rev-vdW-DF2 gives *CH3C(O)CHCHC(CC)CC + *O → *CH2C(O)CHCHC(CC)CC + *OH on Ru(10-11) (remark: the barrier may be too low, as DFT didn't follow the whole path; the barrier may be far too high, as the path may not begin at the reactant's lowest pose) a breaking C-H bond distance at the TS of 1.49 Å, a TS H···O distance (bond formation) of 1.13 Å, an absolute value of the transition-state imaginary frequency, frozen slab of 784 cm^-1, a Q_ads^TS (Bader, net) of -2.64 e and a zero-point energy correction to the forward activation energy of -0.13 eV.